Computed values

According to GGA-PBE, a neutral vacant O site (next to 1 Si and 2 Sn) in Sn2SiGeO8 (space group Immm, No. 71) (24-atom supercell, referenced to the pure elements) (remark: doubtful: it includes the strain energy of another functional's geometry) has a defect formation enthalpy ΔHf of 3.50 eV. According to DFT-LDA, a neutral vacant In site (site 2 of 3) in AlIn3O6 (space group R3, No. 146) (40-atom supercell, referenced to the pure elements) has a defect formation enthalpy ΔHf of 8.56 eV. According to PET-OMat-S (machine-learned potential), a neutral vacant Se site in In2CuLiSe4 (space group I-4, No. 82) (32-atom supercell, referenced to the pure elements) has a defect formation enthalpy ΔHf of 1.93 eV. According to PBE+D3(BJ), the neutral Se self-interstitial in TiZrS2Se2 (space group P3m1, No. 156) (in-plane strain: -3% biaxial, plane: (0001), cell size: 24 atoms, μi = μi(pure element)) has a defect formation enthalpy ΔHf of 2.34 eV. At the DFT-LDA level, neutral Cr on the Zr site in CrZrHfN3 (space group P3m1, No. 156) (24-atom supercell, referenced to the pure elements) (remark: doubtful: it includes the strain energy of another functional's geometry) shows a defect formation enthalpy ΔHf of 3.75 eV. According to PET-OMat-S (machine-learned potential), a neutral Sb vacancy in AuSb2 (space group Pa-3) (24-atom cell, Au-rich) has a defect formation enthalpy ΔHf of 0.83 eV. According to PET-OMat-S (machine-learned potential), neutral Ge on the Pd site (site 1 of 2) in NiPdGe (space group Pmn21, No. 31) (24-atom supercell, referenced to the pure elements) has a defect formation enthalpy ΔHf of 1.75 eV. According to GGA-PBE, a neutral vacant Sb site in marcasite-type nickel diantimonide (Ni-rich case, periodic cell with 24 atoms) has a defect formation enthalpy ΔHf of 1.43 eV. At the MACE-MPA-0 (machine-learned potential) level, a neutral vacant Sn site in Si4Ge3Sn (space group P3m1, No. 156) (32-atom supercell, referenced to the pure elements) shows a defect formation enthalpy ΔHf of 1.13 eV. According to GGA-PBEsol, a neutral vacant Zn site in ZnMg3S4 (space group Pm-3m, No. 221) (32-atom supercell, referenced to the pure elements) has a defect formation enthalpy ΔHf of 2.44 eV. At the MACE-MPA-0 (machine-learned potential) level, a neutral vacant O site (site 2 of 5) in In2GeSiO7 (space group Cm, No. 8) (33-atom supercell, referenced to the pure elements) shows a defect formation enthalpy ΔHf of 3.59 eV. At the GGA-PBEsol level, a neutral vacant Zr site in CuZrTa (space group I4mm, No. 107) (27-atom supercell, referenced to the pure elements) shows a defect formation enthalpy ΔHf of 2.15 eV. At the r²SCAN level, neutral N on the C site in Ti2CN (space group R-3m, No. 166) (32-atom supercell, referenced to the pure elements) (remark: doubtful: it includes the strain energy of another functional's geometry) shows a defect formation enthalpy ΔHf of -2.08 eV. According to PET-OMAD-S (machine-learned potential), a neutral Si-on-Sn antisite in SnSi5C6 (space group P3m1) (48-atom cell, from the pure elements) has a defect formation enthalpy ΔHf of -3.21 eV. According to r²SCAN, a neutral vacant Ge site (site 3 of 5) in Ge5SiN8 (space group Pm, No. 6) (28-atom supercell, referenced to the pure elements) has a defect formation enthalpy ΔHf of 9.19 eV. At the GGA-PBEsol level, neutral Sc on the Hg site (site 1 of 2) in Hg6ScZr (space group P-6m2, No. 187) (24-atom supercell, referenced to the pure elements) shows a defect formation enthalpy ΔHf of -0.30 eV. At the rSCAN level, neutral In on the Ga site (site 1 of 2) in Ga2In3P3Sb2 (space group Cm, No. 8) (30-atom supercell, referenced to the pure elements) (remark: doubtful: it includes the strain energy of another functional's geometry) shows a defect formation enthalpy ΔHf of -0.23 eV. According to MACE-MPA-0 (machine-learned potential), a neutral vacant C site (next to 3 Hf and 3 Nb) in VNb2HfC4 (space group R3m, No. 160) (32-atom supercell, referenced to the pure elements) has a defect formation enthalpy ΔHf of 0.69 eV. According to DFT-LDA, neutral In on the Te site in InTe (indium monotelluride) (space group I4/mcm, No. 140) (In-rich case, periodic cell with 32 atoms) (remark: doubtful: it includes the strain energy of another functional's geometry) has a defect formation enthalpy ΔHf of 0.92 eV. At the r²SCAN level, a neutral Cr vacancy in ZnCr2O4 (space group I41/amd) (28-atom cell, from the pure elements) (remark: doubtful) shows a defect formation enthalpy ΔHf of 6.72 eV. According to MACE-MPA-0 (machine-learned potential), a neutral vacant Zn site in Al3GaZn2O8 (space group R-3m, No. 166) (28-atom supercell, referenced to the pure elements) has a defect formation enthalpy ΔHf of 6.13 eV. According to SevenNet-0 (machine-learned potential), a neutral O vacancy (next to 3 Al and 1 Cd) in CdZnAl4O8 (space group F-43m) (28-atom cell, from the pure elements) has a defect formation enthalpy ΔHf of 5.26 eV. According to GGA-PBEsol, a neutral Cu interstitial in HgZnSeTe (space group R3m) (28-atom cell, from the pure elements) (remark: doubtful) has a defect formation enthalpy ΔHf of 1.01 eV. According to DFT-LDA, the neutral Cu interstitial in HfSSe (space group P3m1, No. 156) (36-atom supercell, referenced to the pure elements) (remark: doubtful: it includes the strain energy of another functional's geometry) has a defect formation enthalpy ΔHf of 0.56 eV.